DFT results

| compound | symmetry | system | theory | result |
|---|---|---|---|---|
| α-GeTe | R3m | interstitial O | HSE06 | distance from the O atom to its nearest neighbour, Ge (charge 0) 1.79 Å; distance from the O atom to its nearest neighbour, Ge (charge -2) 1.94 Å |
| cristobalite-like GeSe2 | I-42d, no. 122 | O(i) defect | r2SCAN+rVV10 | distance from the O atom to its nearest neighbour, Ge (charge +2) 1.82 Å; distance from the O atom to its nearest neighbour, Ge (charge -2) 1.83 Å |
| α-Ge | - | O(i) defect | r²SCAN | distance from the O atom to its nearest neighbour, Ge (charge 0) 1.80 Å |
| α-GeSe | - | O(Se) defect | r2SCAN+rVV10 | distance from the O atom to its nearest neighbour, Ge (charge 0) 1.98 Å; displacement of the O atom from the lattice site (charge 0) 0.62 Å; distance from the O atom to its nearest neighbour, Ge (charge -2) 1.82 Å; displacement of the O atom from the lattice site (charge -2) 0.91 Å |